GGA-PBEsol gives Cs2SiCl5Br (space group I4mm) a formation energy from the elements of -1.61 eV atom⁻¹.